Simulation summary

Crystal; Symmetry; Theory; Mean atomic volume [Å³ per atom]
IrBiTe; P213; PET-MAD-S 1.6 (machine-learned potential); 24